Tl₂MnTe₂ in Ibam was studied in r2SCAN+rVV10 shifted to the HSE06 gap, where its refractive index along the a axis at 589 nm equals 4.08, its RI at 589 nm (along b) equals 4.69 and its refractive index for 589 nm light polarised parallel to the c-axis equals 4.26.
Y₂Au in Pnma was studied in DFT-r2SCAN, where its D(EF) equals 0.84 per eV per atom.
Rb3Y2ScS6 in C2/m was studied in r2SCAN+rVV10, where its electric field gradient Vzz at Y equals 2.50 ×10²¹ V/m², its yttrium electric field gradient (EFG) asymmetry parameter equals 0.03, its electric field gradient Vzz at Sc equals 0.41 ×10²¹ V/m², its scandium electric field gradient (EFG) asymmetry parameter equals 0.21, its Sc quadrupolar coupling magnitude equals 2.16 MHz and its highest zero-field quadrupole resonance frequency of the Sc nuclei equals 0.461 MHz.
AgGaSnSe4 in I-4 was studied in r2SCAN+rVV10, where its electron mass m* in the basal (ab) plane equals 0.17 m_0 and its me* along c equals 0.26 m_0.
Ca₂Mg₃Ga in R3̄m was studied in DFT-r2SCAN, where its Mg quadrupolar coupling magnitude equals 1.81 MHz, its highest zero-field quadrupole resonance frequency of the Mg nuclei equals 0.526 MHz, its electric field gradient Vzz at Ga equals 1.74 ×10²¹ V/m², its gallium electric field gradient (EFG) asymmetry parameter equals 0.00, its Ga quadrupolar coupling magnitude equals 7.21 MHz and its highest zero-field quadrupole resonance frequency of the Ga nuclei equals 3.60 MHz.
Within DFT-r2SCAN, Y₃Ir₂Si₃ in Cmcm is found to have an E_f of -1.07 eV/atom.
BaNbV₂O₈ in P3̄m1 was studied in r2SCAN+U, where its mean Bader basin volume V_Bader of Ba equals 25.0 Å³, its mean Bader basin volume V_Bader of Nb equals 9.4 Å³, its mean Bader basin volume V_Bader of V equals 7.9 Å³ and its mean Bader basin volume V_Bader of O equals 17.2 Å³.
(NH₄)₂PdCl₆ in Fm3̄m was studied in r2SCAN+rVV10, where its first-neighbor distance r(N–H) equals 1.02 Å and its first-neighbor distance r(Pd–Cl) equals 2.33 Å.
TaNb₂In in P4/mmm was studied in DFT-r2SCAN, where its Nb quadrupolar coupling magnitude equals 63.1 MHz, its highest zero-field quadrupole resonance frequency of the Nb nuclei equals 10.3 MHz, its electric field gradient Vzz at In equals 4.36 ×10²¹ V/m², its indium electric field gradient (EFG) asymmetry parameter equals 0.00, its In quadrupolar coupling magnitude equals 81.3 MHz and its highest zero-field quadrupole resonance frequency of the In nuclei equals 13.6 MHz.
Within DFT-r2SCAN, ordered Mg₀.₅Zn₁.₅Ag in C2/m is found to have an unscreened Drude plasma energy of 7.79 eV, a lowest bare plasma energy over all polarisations of 7.35 eV, an energy of the lowest plasmon mode of 9.95 eV, a −ε′/ε″ (633 nm) of 1.1, a solar absorptance αs (opaque) of 20 % and a T_vis of a 10 nm film of 19 %.
Sc₄Zn₂In₅ in P2/m was studied in DFT-r2SCAN, where its magnetic moment per atom equals 0.04 μB/atom.
Within r2SCAN+rVV10, CH₆N₆O in P2₁/c is found to have an electron DOS mass mde of 12 m_0, an effective conduction band density of states (300 K) of 1e+21 cm⁻³, an energy separation between the two lowest conduction bands of 0.00 eV, an effective mass of a hole (m*h) of 8.4 m_0, a density of states effective mass of holes of 6.3 m_0 and a VB effective density of states at room temperature of 3.9e+20 cm⁻³.
Within DFT-r2SCAN, Pd6Au5In in Immm is found to have an unscreened Drude plasma energy of 5.90 eV, a lowest bare plasma energy over all polarisations of 5.62 eV, a −ε′/ε″ (633 nm) of 0.48, a solar absorptance αs (opaque) of 35 %, a T_vis of a 10 nm film of 27 % and a width of the hyperbolic region of 0.00 eV.
Within r2SCAN+rVV10, K₃Ag₂Br₇ in I4/mmm is found to have a CIE L* of 33, a CIELAB a* of 31, a CIELAB yellow-blue coordinate b* of 28 and a chroma (C*ab) of 42.
Within DFT-r2SCAN, Na₃Li₂SbO₅ in C2/m is found to have a Sb quadrupolar coupling magnitude of 303 MHz and a highest zero-field quadrupole resonance frequency of the Sb nuclei of 90.8 MHz.
Within r2SCAN+rVV10, LiTlAgBr3 in P21/m is found to have an electric field gradient Vzz at Li of 0.024 ×10²¹ V/m², a lithium electric field gradient (EFG) asymmetry parameter of 0.84, a Li quadrupolar coupling magnitude of 0.023 MHz, a highest zero-field quadrupole resonance frequency of the Li nuclei of 0.013 MHz, an electric field gradient Vzz at Tl of 5.30 ×10²¹ V/m² and a thallium electric field gradient (EFG) asymmetry parameter of 0.52.
Within DFT-r2SCAN, Li₁₅(NH)₇(NH₂) in Pc is found to have a number of electrons in occupied 2p states per N atom of 4.7, an occupied N 2p band center relative to the valence band maximum of -1.92 eV, a number of electrons in occupied 1s states per H atom of 0.4 and an occupied H 1s band center relative to the valence band maximum of -5.05 eV.
Within DFT-r2SCAN, Sc₃Au₄Zn₂In₂ in P3̄m1 is found to have an In quadrupolar coupling magnitude of 21.8 MHz and a highest zero-field quadrupole resonance frequency of the In nuclei of 3.63 MHz.
Ca₂Zn₂Ga₃ in C2/m was studied in DFT-r2SCAN, where its calcium 3d density of states at the Fermi energy per eV per calcium atom equals 0.49, its zinc 3d density of states at the Fermi energy per eV per zinc atom equals 0.012, its gallium 4s density of states at the Fermi energy per eV per gallium atom equals 0.050 and its gallium 4p density of states at the Fermi energy per eV per gallium atom equals 0.42.
ZrTiSi in I4/mmm was studied in DFT-r2SCAN, where its shear modulus equals 78.9 GPa, its elastic modulus (E) equals 198 GPa, its Poisson ratio equals 0.25, its crystal density equals 5.22 g/cc, its bulk modulus of elasticity equals 134 GPa and its universal anisotropy index A^U equals 1.9.
NaAcOsO₆ in P312 was studied in DFT-r2SCAN, where its electron mass m* in the basal (ab) plane equals 1.5 m_0 and its me* along c equals 0.82 m_0.
Ho₂Co₃Ga₉ in Cmcm was studied in DFT-r2SCAN, where its mean Bader basin volume V_Bader of Ho equals 15.5 Å³, its mean Bader basin volume V_Bader of Co equals 14.1 Å³ and its mean Bader basin volume V_Bader of Ga equals 15.6 Å³.
CaSi₂B₂O₈ in P1̄ was studied in DFT-r2SCAN, where its second-order elastic constant C11 equals 351 GPa, its second-order elastic constant C12 equals 141 GPa, its second-order elastic constant C13 equals 56.9 GPa, its second-order elastic constant C22 equals 344 GPa, its second-order elastic constant C23 equals 84.6 GPa and its second-order elastic constant C33 equals 314 GPa.
Within DFT-r2SCAN, Mo₃FeB₃ in Cmcm (remark: metallic, and in good metals electrons carry most of the heat) is found to have a ratio of bulk to shear moduli (K/G) of 1.59, a speed of sound (longitudinal) of 7.99 km/s, a transverse sound velocity of 4.67 km/s, a Debye-averaged speed of sound of 5.18 km/s, a Debye characteristic temperature of 708 K and a minimum lattice contribution to the thermal conductivity of 2.0 W/mK.
Within DFT-r2SCAN, LaY6Al2 in C2/m is found to have a mean Bader basin volume V_Bader of La of 30.0 Å³, a mean Bader basin volume V_Bader of Y of 27.2 Å³ and a mean Bader basin volume V_Bader of Al of 38.3 Å³.
Within DFT-r2SCAN, Ti₄NbIr in C2/m is found to have a bulk modulus of 155 GPa.
Within r2SCAN+rVV10, CsK4AuAs2 in P63/mmc is found to have a volume of 35.1 Å^3/atom.
Within DFT-r2SCAN, Sr₄CuAg₃ in Pmm2 is found to have a spectral reflectance R(λ) at 450 nm of 57 %, a spectral reflectance R(λ) at 550 nm of 60 %, a spectral reflectance R(λ) at 633 nm of 65 % and a spectral reflectance R(λ) at 650 nm of 64 %.
Within r2SCAN + spin-orbit coupling, AgAsS2 in Cc is found to have a SOC-induced valence-band spin splitting of 0.00 meV and a spin-orbit-induced spin splitting in the conduction band of 11 meV.
Sc₃Te₂Se₂ in C2/m was studied in r2SCAN+rVV10, where its E_f equals -1.70 eV/atom.
Within DFT-r2SCAN, Ca2YAl in P4mm is found to have a mean Bader basin volume V_Bader of Ca of 21.0 Å³, a mean Bader basin volume V_Bader of Y of 40.1 Å³ and a mean Bader basin volume V_Bader of Al of 46.8 Å³.
Within DFT-r2SCAN, Y₂Cr₄Al₃C₃ in C2/c is found to have a magnetic moment per atom of 0.00 μB/atom.